DFT results

DD-r²SCAN predicts that a Cr substitutional on Hf in HZO [Pc, no. 7] (ordered alloy, lowest-energy configuration for each charge state) (remark: the supercell may bias an open shell's anisotropy; not checked against measurements) has a formation energy shift per percent of tensile biaxial (001) strain, q = -1, at E<sub>F</sub> = E<sub>V</sub> of 35 meV/% and a slope of defect formation energy vs. tensile strain, uniaxial stress along [100], charge -1, Fermi level at the valence band edge of 15 meV/%.
RPBE-D3//r²SCAN+rVV10 gives Ta(NtBu)(NEtMe)3 adsorbed on hydroxylated α-Al2O3(0001), with 15.3 bridging OH per nm² (molecular adsorption, coverage 0.73 nm⁻²) (remark: not checked against measurements) an E<sub>ads</sub> (negative for stable adsorption) of -1.25 eV.
r²SCAN+rVV10//rev-vdW-DF2 gives the reaction Al(Me-amd)(CH3)* → Al(Me-amd)* + CH3* on Co(0001) (Me-amd: N,N'-dimethylacetamidinate) (remark: this method puts whole depositions too far uphill) a surface reaction energy ΔE, each adsorbate in its own cell of -0.08 eV.
HSE06 hybrid DFT predicts that missing O atom near the interface of an Al<sub>2</sub>O<sub>3</sub> film on GaN(0001) (a-Al<sub>2</sub>O<sub>3</sub>/GaN(000-1) N-face, interface 2, 3.8 Å into the a-Al<sub>2</sub>O<sub>3</sub>, site bonded to 4 Al) (remark: one site in one model; one charge is only metastable; the glass itself may hold the carrier; not converged with the cell's size; a lower structure may be missing; this method missed its lab check; includes rebonding) has a configuration coordinate displacement ΔQ for the +2/0 transition of 8.9 amu^½ Å.
RPBE//rev-vdW-DF2 predicts that the elementary step CCHCHCHCHC* → 2CHCHC* on the Ru(10-15) surface (remark: not checked against measurements) has a surface reaction energy ΔE, each adsorbate in its own cell of -0.17 eV.
transition-state theory on rev-vdW-DF2//r²SCAN+rVV10 gives the reaction SnH3* → SnH* + H2(g) (elimination from an adsorbed fragment; the group's H leaves with one of its own H atoms) at the two atoms of one dimer (Si-SnH3 and Si-H) on Si(001)-(2×1):H surface, apart from the reacting sites (2.36 nm² simulation cell) (remark: not checked against measurements; a higher saddle may lie on the way; a lower path may exist; the surface rearranged as it relaxed) a log10 of the rate coefficient for crossing the barrier, in s⁻¹, at 400 °C of 4.5, a log10 of the rate coefficient for crossing the barrier, in s⁻¹, at 600 °C of 6.4, a log10 of the rate coefficient for crossing the barrier, in s⁻¹, at 800 °C of 7.6 and a log10 of the rate coefficient for crossing the barrier, in s⁻¹, at 1000 °C of 8.5.
HSE06 hybrid DFT predicts that P42/nmc-phase Hf<sub>0.5</sub>Zr<sub>0.5</sub>O<sub>2</sub> whose cation sites are 3.12% Be and whose O sites are 1.56% vacant, the vacancies compensating the dopant (relaxed lattice parameters and positions (zero stress), one Zr<sub>16</sub>Hf<sub>15</sub>BeO<sub>63</sub> SQS, no configurational averaging) (remark: not checked against measurements; the tetragonal cell is distorted, and is tetragonal only on average; the cell is held, and may deform if free) has a one third of the trace of the optical dielectric tensor of 4.50.
GGA-PBEsol gives Rb<sub>2</sub>LaNb<sub>2</sub>O<sub>7</sub> [Cmcm, no. 63] (crystal structure from r²SCAN, lattice constants ordered c < b < a) a G/A (ballistic) across (111) of 0.187 ×10¹⁵ S/m².
r2SCAN meta-GGA gives an O atom (bonded to 1 In, 1 Ga and 1 Zn; 2.86 Å from the defect) at an O vacancy holding one H (charge -1; as H on metal; the missing O was bonded to 2 In and 1 Zn; nearest metals In at 1.6 Å, In at 1.8 Å, Zn at 2.2 Å, Zn at 2.6 Å and In at 3.4 Å) in a-InGaZnO<sub>4</sub> at a low density of 5.24 g/cm³ (remark: such values missed their lab check; a learned potential made the glass; metals trap two of the electrons, and in HSE06 such forms are almost never as stable as charge +1) a C_Q (e²qQ/h) of ¹⁷O of 4.88 MHz and a quadrupolar asymmetry parameter η<sub>Q</sub> of 0.22.
r²SCAN+rVV10 predicts that the removal of one surface atom as H2O(g) on HF/α-MoO<sub>3</sub>(010) adsorption system (10.8 molecules nm⁻², initially clean surface) (in-plane supercell area: 1.29 nm2) (remark: not checked against measurements; a rebuilt layer, which a real surface needn't reach; an upper bound; the slab may be too thin) has an E<sub>rem</sub>, lowest value among the sites found, any ligands sourced from the surface of 0.86 eV.
r2SCAN meta-GGA predicts that a La substitutional on Si in zircon (ZrSiO<sub>4</sub>) has a r<sub>min</sub>(La–O), charge state q = -1 of 2.13 angstrom and a displacement of La from the lattice site in charge state -1 of 0.84 angstrom.
rev-vdW-DF2 gives Co(CH<sub>3</sub>)Cl(ads) on CoAl(110) with Al/Co termination a longest C–H bond in the adsorbed species of 1.19 angstrom and an intra-adsorbate Co–Cl bond length of 2.15 angstrom.
r²SCAN with HSE06 band edges predicts that Sb on Si's site in β-Si3N4 [P63/m] (in the growth that favours it most, with chemical potentials relative to the elements of 0 eV for Sb and -1.6 eV for Si) (remark: not converged with the cell's size; an unsure finite-size correction; not checked against measurements) has a defect formation energy at the valence band maximum (q = -3) of 18.36 eV, a defect formation energy at the valence band maximum (q = -4) of 24.42 eV and a defect formation energy at the valence band maximum (q = -5) of 30.27 eV.
rev-vdW-DF2//r²SCAN+rVV10 predicts that the reaction MoCl5 → MoCl4* + Cl* at a full inhibitor layer of ethanol (bound by EtOH → C2H5O* + ½ H2; 4.7 per nm²) on bare Cu(111) (1.48 nm² cell) (remark: not checked against measurements; an unconfirmed saddle; the inhibitors move aside, over an unknown barrier) has an E<sub>TS</sub> relative to the separated reactants of -1.70 eV, an activation energy E<sub>a</sub> referenced to the adsorbed state of 0.40 eV and a ΔE<sub>TS</sub>, inhibited minus uninhibited surface, each at its best site of 0.69 eV.
ωB97M-V//PBE0-D3(BJ) gives the gas-phase reaction YI2 → YI + I (remark: not checked against measurements) a bond-breaking enthalpy at 298 K of 329.1 kJ mol⁻¹, a ΔG (298 K, 1 bar) of 300 kJ mol⁻¹, a ΔG (500 K, 1 bar) of 278 kJ mol⁻¹ and a ΔG (700 K, 1 bar) of 257 kJ mol⁻¹.
GGA-PBEsol gives (In, Sb) co-doped anatase TiO<sub>2</sub> (4 In_Ti + 4 Sb_Ti in 8 f.u.) (most stable configuration found, cell and ions fully relaxed, I-4m2 symmetry, ideal anatase axes (a ≤ b)) (remark: the same calculation in r2SCAN+rVV10 missed its lab check) a soft phonon frequency for polarization along a of 230 cm⁻¹, a soft-mode frequency along the b axis of 230 cm⁻¹, a soft-mode frequency along the c axis of 229 cm⁻¹, a soft-mode fraction of the ionic dielectric constant along a of 0.60, a soft-mode share of the b-axis lattice permittivity of 0.60 and a Δε<sub>soft</sub>/ε<sub>ion</sub> along c of 0.41.
RPBE predicts that the Σ9 (114)[1-10] symmetric tilt grain boundary in bcc Mo (remark: not checked against measurements) has an ideal work of separation of 3.98 J/m^2.
DD-PBE0 on HSE06 geometries gives a C substitutional on O adjacent to an O vacancy defect in monoclinic hafnia [P2<sub>1</sub>/c, no. 14] (charge -1, spin 1/2, on the O site with 4 Hf at a mean 2.20 Å and the O site with 3 Hf at a mean 2.08 Å, about C1 symmetry, nucleus: O with 4 Hf at 2.10 to 2.26 Å, 2.1 Å from the atom with the most spin) a ¹⁷O isotropic hyperfine coupling constant of -7.89 MHz, an A<sub>dip</sub>(¹⁷O) (A∥ = A<sub>iso</sub> + 2A_dip) of -1.65 MHz, a ¹⁷O nuclear quadrupole coupling e²Qq/h of -0.78 MHz and a spin-up minus spin-down electron count in the atom's Voronoi cell of 0.012 electrons.
PBEsol ΔSCF on r²SCAN+rVV10 geometries predicts that a C atom (in a molecule with no bond to the surface; bonded to N and 3 C; one of 2 alike) of intact adsorbed SiH2(NHtBu)2 on α-cristobalite SiO2(101) with 4.9 single silanols per nm² (coverage 0.61 per nm²) (remark: its lab check passed, but had no case like this) has a C 1s binding energy (referenced to the vacuum level of the adsorbate-free surface, calibrated to one measured line) of 291.84 eV.
r²SCAN+rVV10 predicts that one H2O molecule in amorphous Sc2O3 (at one cell's lowest site, centred 2.03 Å from the nearest atom of the undisturbed glass, closest contact H to O 1.34 Å, at rest) (remark: a learned potential made the glass; bonds of the glass change; for the intact gas, which may also react with the glass) has a net molecular charge (Bader) of -0.11 e, a maximum bond length in the molecule of 1.075 angstrom, a maximum atomic displacement of the glass of 0.70 angstrom and a strain energy of the glass network of 1.47 eV.
HSE06 hybrid DFT predicts that an O vacancy (charge +1; the missing O was bonded to 2 In, 1 Ga and 1 Zn; nearest metals In at 2.1 Å, Zn at 2.3 Å, In at 2.6 Å, In at 3.2 Å and Ga at 3.2 Å) in amorphous In-Ga-Zn oxide (In:Ga:Zn = 5:1:3) (remark: not checked against measurements; a learned potential made the glass; it may ionize in a larger cell) has an excess energy over the mean of the next higher and next lower charge states (positive means never the ground state) of 0.94 eV.
DFT-LDA predicts that wurtzite GaN with 4.17% Sr and 4.17% Ti on the cation sublattice (relaxed lattice parameters and positions (zero stress), one Ga<sub>44</sub>Sr<sub>2</sub>Ti<sub>2</sub>N<sub>48</sub> SQS, no configurational averaging) (remark: not checked against measurements) has a c-axis longitudinal speed of sound under open-circuit conditions of 7.69 km s⁻¹.
ωB97X-D3(BJ) predicts that the product complex of the gas-phase ligand exchange Ir(acac)(CO)2 + BCl3 → IrCl(CO)2 + BCl2OC(CH3)(CHC(CH3)(O)) (singlet; acac: acetylacetonate) has a boron–oxygen distance for the bond that the reaction forms of 1.46 angstrom and a Mayer bond order for the boron–oxygen bond established in the course of the reaction of 2.01.
ωB97M-V/SMD//B3LYP-D4 with no outer waters predicts that the aqueous [Cu(NH<sub>3</sub>)<sub>3</sub>]⁺ ion (trigonal planar, singlet) has a lowest Wiberg bond order from Cu to ammonia of 0.16 and a highest Wiberg bond order from Cu to ammonia of 0.19.
HSE06 on r²SCAN geometries predicts that an O atom (bonded to 3 In and 1 Zn; 3.29 Å from the defect) at interstitial H (charge +1; as a hydroxyl; nearest metals In at 2.6 Å, In at 2.6 Å, Ga at 2.7 Å, In at 3.1 Å and Zn at 3.2 Å) in amorphous In-Ga-Zn oxide (In:Ga:Zn = 10:1:1) (remark: such values missed their lab check; a learned potential made the glass; the sign means little, as η is near 1) has a C_Q (e²qQ/h) of ¹⁷O of 2.12 MHz.
r²SCAN+rVV10 predicts that SrTiO<sub>3</sub> (perovskite, 4 f.u.) with Al-for-Ti substitution (×1) and interstitial H (×1) (space group P1, fully optimized lattice, most stable atomic arrangement found) (remark: not checked against measurements) has a normalized projection of the VBM onto O atoms of 0.97 and a fractional contribution of titanium to the conduction band edge of 0.95.
r²SCAN+rVV10 predicts that a 2-atom Ru cluster on TiN(111), with a full layer of O in the places of the next N, and H on one O in three (most stable structure that is 3D or stands on the surface) (remark: an idealized termination) has a shortest Ru-Ru internuclear distance in the cluster of 2.10 angstrom, a nearest-neighbour distance to surface O of 2.06 angstrom, a Q<sub>Bader</sub> of the cluster of 0.31 e, a m<sub>s</sub> of the cluster (Hirshfeld, net) of 2.1 μB and an E<sub>adh</sub>, frozen free-cluster reference (positive = bound) of 1.88 eV.
scalar-relativistic PBE0 predicts that an isolated neutral Se–Cs atom pair (lowest-lying state found, measured from the free-atom dissociation limit) (remark: not checked against measurements) has an interaction potential at an internuclear distance of 0.7 Å of 917.6 eV, an interaction potential at an internuclear distance of 0.8 Å of 558.3 eV, an interaction potential at an internuclear distance of 0.9 Å of 351.1 eV, an interaction potential at an internuclear distance of 1 Å of 230.5 eV, an interaction potential at an internuclear distance of 1.1 Å of 156.0 eV and an interaction potential at an internuclear distance of 1.2 Å of 107.2 eV.
transition-state theory on HSE06-D3(BJ)//r²SCAN+rVV10 with a ωB97M-V cluster correction gives the reaction H(g) + Cl* → HCl(g) (abstraction by a radical) at a surface Ge atom next to Ge on Cl-terminated Si(001)-(2×1) (2.36 nm² simulation cell) (remark: r2SCAN+rVV10 missed its lab check on barriers) a log10(rate/s⁻¹) per free site from the gas at 1 Torr, 400 °C of 4.0, a log10(rate/s⁻¹) per free site from the gas at 1 Torr, 600 °C of 4.5, a log10(rate/s⁻¹) per free site from the gas at 1 Torr, 800 °C of 4.9 and a log10(rate/s⁻¹) per free site from the gas at 1 Torr, 1000 °C of 5.1.
r²SCAN + SOC predicts that Al<sub>8</sub>Mo<sub>3</sub> [C2/m, no. 12] (remark: not checked against measurements; it has a gap in HSE06, so may be no metal) has a G/A (ballistic) across (111) of 0.0144 ×10¹⁵ S/m² and an average Sharvin conductance per unit area over all plane orientations of 0.0165 ×10¹⁵ S/m².
scalar-relativistic CCSD(T) predicts that an isolated neutral F–Pb atom pair (lowest-lying state found, measured from the free-atom dissociation limit) (remark: not checked against measurements; lacks spin-orbit coupling, which matters here) has an interaction potential at an internuclear distance of 0.9 Å of 143.8 eV, an interaction potential at an internuclear distance of 1 Å of 90.30 eV, an interaction potential at an internuclear distance of 1.1 Å of 55.91 eV, an interaction potential at an internuclear distance of 1.2 Å of 32.76 eV, an interaction potential at an internuclear distance of 1.3 Å of 18.01 eV and an interaction potential at an internuclear distance of 1.4 Å of 8.733 eV.
r²SCAN+rVV10 predicts that lone Au atom on a substrate-free pristine 1T-PtSe<sub>2</sub> single layer (initial adsorption site, periodic layer of 48 atoms per supercell) (remark: the spin state depends on the k-mesh) has a HOMO energy relative to the vacuum level on the atom's side of -5.24 eV and a LUMO level, with the atom-side vacuum level as zero of -4.93 eV.